When Nb₃GaC [Pm3̄m] is calculated with r²SCAN, the strain ε of the best symmetry-retaining coincidence lattice with AlN(0001) is 2.6 %, the minimum matching area on AlN(0001) within 2% lattice mismatch is 226 Å², the ε_misfit for the best simple lattice match to AlN(0001) without symmetry breaking is 2.6 % and the in-plane strain for the best simple epitaxial match to (0001)-oriented AlN is 2.6 %.